Simulation summary

Crystal & Symmetry & Method & Remark & Energy of mixing ΔE$_{mix}$ (reference states: MgAg$_{2}$Al$_{2}$ and MgPd$_{2}$Al$_{2}$, both in space group C2/m) [meV atom⁻¹] \\
\hline
triclinic Mg$_{2}$AgPd$_{3}$Al$_{4}$ & P1, triclinic & AM05 & doubtful: it includes the strain energy of another functional's geometry & -7.311 \\
triclinic MgAgPdAl$_{2}$ & P-1, triclinic & AM05 & doubtful: it includes the strain energy of another functional's geometry & -17.31 \\